First-principles data

LAK on r2SCAN geometries predicts that an In atom (neighbours O at 2.01, 2.05, 2.09, 2.18 and 2.37 Å; nearest metal Ga at 3.20 Å; 2.63 Å from the defect) at interstitial H (charge +1; as a hydroxyl; nearest metals Ga at 2.4 Å, Zn at 2.5 Å, In at 2.6 Å, In at 2.8 Å and Zn at 3.4 Å) in amorphous oxide with a metal composition of In:Ga:Zn = 1:4:1 (remark: such values missed their lab check, which had only other elements; a learned potential made the glass; the sign means little, as η is near 1) has a C_Q (e²qQ/h) of ¹¹⁵In of -199 MHz and an electric field gradient asymmetry parameter of 0.96.

r2SCAN meta-GGA predicts that an O atom (bonded to 3 Ga; 3.48 Å from the defect) at an O vacancy (charge +2; the missing O was bonded to 3 Ga; nearest metals Ga at 1.9 Å, Ga at 2.4 Å, Ga at 2.7 Å, Ga at 3.0 Å and Ga at 3.2 Å) in amorphous Ga2O3 (remark: not checked against measurements; a learned potential made the glass; without the cell's charged background, about 0.2 eV higher per unit of positive charge; with the core hole its sign may differ) has an initial-state oxygen 1s core-electron binding energy minus its mean value in the film without defects of 0.26 eV and a change in the atom's initial-state O 1s binding energy on introducing the defect of -0.42 eV.

RPBE ΔSCF on r2SCAN+rVV10 geometries predicts that a Cl atom (bonded to Ti, and to Co of the surface; one of 2 alike) of intact adsorbed TiCl4 on bare (0001)-oriented cobalt surface (coverage 1.19 per nm²) (remark: not checked against measurements) has a ΔBE(Cl 2p3/2) vs. Cl bonded to Ti in TiCl4(g) (adsorbate-free surface work function Φ added) of -2.72 eV.

rev-vdW-DF2 on r2SCAN+rVV10 geometries gives the reaction Zr-O + NH3 → Zr-NH2 + H-O of one molecule with one Zr-O bond in vitreous Zr2Al2O7 (mean over 3 typical bonds) (remark: the same calculation in r2SCAN+rVV10 missed its lab check on reaction energies; a learned potential made the glass; the search is unsure in glasses with a metal; at some sites the attacked bond doesn't fully break; at some sites it includes a lasting rearrangement of the glass) a ΔE_r with respect to the isolated gas molecule and the empty glass host (exothermic if < 0) of 2.53 eV.

HSE06 hybrid DFT gives a tantalum-for-aluminum substitution in wurtzite AlN (net spin 0 μB at charge +2 and 1 μB at charge +1) (remark: such energies were too low in their lab check) a vertical transition energy for radiative electron capture, initial charge state +2 of 1.44 eV, an optical ionization energy (vertical) for electron detrapping from charge +1 of 3.10 eV, a photon energy of vertical emission on hole capture at charge +1, if radiative of 2.49 eV and a vertical optical ionization energy, hole to the valence band, initial charge state +2 of 4.15 eV.

HSE06 hybrid DFT predicts that Y on Hf's site next to interstitial Li in monoclinic HfO2 in P21/c (charge -1, spin 1/2, about C1 symmetry, nucleus: Hf with 7 O at 2.04 to 2.26 Å, 3.64 Å from the atom with the most spin) (remark: this charge is never the stable one) has a net unpaired spin inside the atomic Voronoi polyhedron of 0.007 electrons and a d-orbital spin population in the atom's PAW sphere of 0.007 electrons.

HSE06-D3(BJ)//r2SCAN+rVV10 gives the etch step (*Ge)2(*GeH)Ge• + NF3(g) → (*Ge)2(*GeH)GeF + NF2(g) (the dangling bond taking F from NF3) on hydrogen-passivated Ge(100)-2×1 surface with one hydrogen atom on each dimer atom (1.28 nm² cell) (remark: not checked against measurements) a binding energy of the reactant to the surface (negative if bound) of -0.13 eV, a reaction energy from separated reactants to separated products of -2.27 eV, a ΔE_rxn from isolated reactants to adsorbed products (before desorption) of -2.40 eV and an E_des of the gaseous product of 0.13 eV.

r2SCAN meta-GGA gives an O atom (bonded to 2 In and 2 Ga; 2.75 Å from the defect) at an O vacancy holding two H (charge 0; as two H on metals; the missing O was bonded to 3 Ga; nearest metals Ga at 1.9 Å, Ga at 2.3 Å, Ga at 2.7 Å, Ga at 3.0 Å and Ga at 3.3 Å) in amorphous In-Ga-O with In:Ga = 1:2 (remark: such values missed their lab check; a learned potential made the glass; includes a lasting rearrangement of the glass) a nuclear quadrupole coupling constant C_Q of ¹⁷O of -1.58 MHz and an electric field gradient asymmetry parameter of 0.83.

ωB97X-D3(BJ) predicts that the (EtCp)Rh(CO)2 + CH3SH gas-phase protolysis to Rh(CH3S)(CO)2 + EtCpH (EtCpH: 1-ethylcyclopentadiene) has a Rh-S distance (new bond, first product) of 2.26 angstrom, a Mayer bond order of the new Rh-S bond in the first product of 0.79, a partial atomic charge (Hirshfeld) on Rh in product 1 of 0.16 e, a new H–C bond length in the second product of 1.11 angstrom and a MBO(H–C) for the new bond in the second product of 0.92.

harmonic transition-state theory on r2SCAN+rVV10//rev-vdW-DF2 gives the reaction Al(CH3)2ClI* → Al(CH3)2Cl* + I* on Al-terminated D023-ZrAl3(110) (remark: the same calculation in rev-vdW-DF2 missed its lab check on barriers; the saddle is mainly another motion than the bond's breaking) a decadic logarithm of the forward rate coefficient in s⁻¹ at 200 °C of 8.3, a decadic logarithm of the forward rate coefficient in s⁻¹ at 300 °C of 9.1, a decadic logarithm of the forward rate coefficient in s⁻¹ at 400 °C of 9.7 and a log10 of the site-normalized backward rate constant in s⁻¹ at unit coverages, 300 °C of 3.7.

r2SCAN+rVV10 gives the removal of one surface atom as SiBr4(g) on initially adsorbate-free p(2×2) buckled-dimer Si0.5Ge0.5(100), bearing 13.1 adsorbed Br atoms per nm² (1.23 nm² cell) (remark: not checked against measurements; a rebuilt layer, which a real surface needn't reach; an upper bound; one random arrangement of the alloy) a minimum removal energy over the sites sampled, any ligands coming from the surface of 0.53 eV.

r2SCAN+rVV10 predicts that initially bare ZrN(100), after adsorbing 9.5 Br per nm² (0.84 nm² cell) has a q_Zr from Bader analysis before modification, averaged over surface Zr that will bond to 1 added Br of 1.99 e, a ⟨q_Bader⟩ after modification, surface Zr coordinated by 1 added Br of 2.19 e, an average initial length of the Zr–N back bonds left unbroken by the modification, for surface Zr atoms that bond to 1 added Br of 2.268 angstrom and a mean d(Zr–N) of intact back bonds, post-modification, surface Zr with 1 added Br of 2.303 angstrom.

HISS predicts that Sn on Zn's site near the interface of amorphous Al2O3 on amorphous InGaZn4O7 (2.7 Å into the amorphous InGaZn4O7 from interface 2, at a site bonded to 4 O, Fermi level at the VBM of amorphous InGaZn4O7, against grey Sn and hcp Zn) (remark: one site in one model; not converged with the cell's size; a hybrid's energy for a metal is a doubtful reference; not checked against measurements) has an E_f (q = 0) of 1.47 eV.

HSE06 on r2SCAN geometries gives a Ga atom (bonded to 4 O; to 5 O without the defect; 3.69 Å from the defect) at interstitial H (charge -1; as H on metal; nearest metals In at 1.8 Å, Ga at 2.1 Å, In at 2.7 Å, In at 2.9 Å and In at 3.3 Å) in amorphous In-Ga-O with In:Ga = 3:1 (remark: such values missed their lab check; a learned potential made the glass; usually not the lowest form at this charge) a ⁷¹Ga NMR quadrupolar coupling parameter C_Q of 17.2 MHz.

r2SCAN+rVV10 gives one H2O molecule in borosilicate glass with a 4:15 molar ratio of boron to silicon (model composition Si30B8O72) (at one cell's bottleneck, in a ring of 6 Si, 2 B and 8 O atoms, centred 2.18 Å from the nearest atom of the undisturbed glass, closest contact H to O 1.62 Å, at the transition state) (remark: the glass is a bond-switching model) an overall charge on the molecule by Bader partitioning of -0.03 e, a max. bond length (molecule) of 0.972 angstrom, a Δr_max of the host atoms of 0.38 angstrom and a strain energy of the glass network of 0.73 eV.

r2SCAN ΔSCF gives a Zn atom (neighbours O at 2.00, 2.00, 2.19 and 2.28 Å; H at 1.59 Å; nearest metal Zn at 2.96 Å; 1.59 Å from the defect) at interstitial H (charge -1; as H on metal; nearest metals Zn at 1.6 Å, Ga at 1.7 Å, Zn at 3.0 Å, Ga at 3.2 Å and In at 3.3 Å) in amorphous InGaZnO4 (cooled at 3 K/ps) (remark: not checked against measurements; a learned potential made the glass; usually not the lowest form at this charge; without the cell's charged background, about 0.2 eV higher per unit of positive charge) a ΔBE(Zn 2p) relative to the Zn mean in the defect-free film of 0.35 eV.

LC-ωPBE-D3(BJ)/SMD//B3LYP-D4 with no outer waters predicts that the aqueous conversion of [Zr(HPO4)2(OH)(H2O)2]⁻ (pentagonal bipyramidal, singlet, ligand bound by 4 phosphoryl O, protonated at phosphoryl O ×2) to [Zr(HPO4)(H2PO4)(OH)2(H2O)]⁻ (octahedral, singlet, ligand bound by 3 phosphoryl O, protonated at phosphoryl O ×3) (balanced by liquid water; ligand, in any protonation state: phosphate) (remark: not checked against measurements) has a standard Gibbs free energy change at 25 °C of 1.6 kJ mol⁻¹.

DFT (PBEsol) predicts that the band of the antisymmetric N-C stretch of CH3 bonded to N (2 modes per cell) at the reacting site after the step N-H* + SiMe2(NMe2)2 → N-SiMe(NMe2)2* + CH4 on β-Si3N4(0001) surface terminated with 6.0 NH2 and 6.0 NH per nm² (1.5 nm² cell) (remark: such values missed their lab check in r2SCAN+rVV10; the product may have lower forms) has an intensity-weighted average harmonic wavenumber of 1194 cm-1.

RPBE on r2SCAN geometries gives vacancy-assisted rhenium migration in N1 Ti2 in P42/mnm (on Ti's site, paired with a vacancy of Ti) (remark: not checked against measurements; activation energies built on it missed their lab check) an E_m (3D) of 3.41 eV and a highest saddle-point energy for solute jumps, relative to the most stable solute–vacancy pair of 3.41 eV.

r2SCAN meta-GGA gives Rh on Pt's site in PtAl2 in Fm-3m (rich limits set by the pure elements or spontaneous vacancies, ignoring other compounds) (remark: not checked against measurements) a defect formation energy of dissolved Rh, Pt-rich chemical potentials, bulk Rh reference of 0.81 eV and a defect formation energy of dissolved Rh, Al-rich chemical potentials, bulk Rh reference of -2.09 eV.

r2SCAN+rVV10 gives Pca2₁ HfO2 with 6.25% Gd on cation sites, compensated by vacancies on 1.56% of O sites ((001) film at 0% biaxial strain, one quasi-random Hf30Gd2O63 cell, uniform polarization reversal with the polar and spacer layers swapping roles) (remark: this method missed its lab check; real films switch at far lower fields) an intrinsic coercive field for forward switching, from the steepest slope of the energy path of 16.7 MV/cm and an intrinsic coercive field from the maximum slope of the switching path, backward of 13.4 MV/cm.

harmonic transition-state theory on RPBE//rev-vdW-DF2 predicts that the fragmentation of surface-bound Si3H8 into SiH3SiH2 and SiH3 adsorbates on Si-terminated TaSi2(10-12) after preadsorption of 7.9 × 10¹⁴ Br atoms/cm² (1.53 nm² cell) (remark: the layer has a lower arrangement that the search missed; the surface itself rearranges; the layer rearranges into a higher form than its reference, and a lower one may exist; may include a further rebuilding of the surface; only an estimate, as no saddle converged) has a log10 of the reactive sticking coefficient at 300 °C, neglecting site blocking by the layer of -41.7.

harmonic transition-state theory on RPBE//rev-vdW-DF2 predicts that the reaction cyclo[CH2CH2CHCHCH]* → CpH* + H* on Si-terminated ZrSi2(021) (axes c < a < b) has a decadic logarithm of the forward rate coefficient in s⁻¹ at 200 °C of 2.0, a decadic logarithm of the forward rate coefficient in s⁻¹ at 300 °C of 4.0, a decadic logarithm of the forward rate coefficient in s⁻¹ at 400 °C of 5.3 and a log10 of the site-normalized backward rate constant in s⁻¹ at unit coverages, 300 °C of 4.0.

PBEsol on HSE06 geometries predicts that a defect pair of a nitrogen-for-oxygen substitution and a nitrogen-for-oxygen substitution in Hf1 O4 Zr1 in Pc (polar orthorhombic phase, Hf and Zr in alternate (001) planes, charge +3, spin 1/2, on the O site with 2 Hf and 1 Zr at a mean 2.11 Å and the O site with 2 Hf and 2 Zr at a mean 2.19 Å, about C1 symmetry, nucleus: O with 2 Zr at 1.97 to 2.15 Å and 1 Hf at 2.09 Å, 3.07 Å from the atom with the most spin) has an isotropic ¹⁷O hyperfine constant A_iso of -0.83 MHz, a uniaxial hyperfine constant b of the oxygen-17 nucleus (A∥ = a + 2b) of -4.75 MHz and a net unpaired spin inside the atomic Voronoi polyhedron of 0.033 electrons.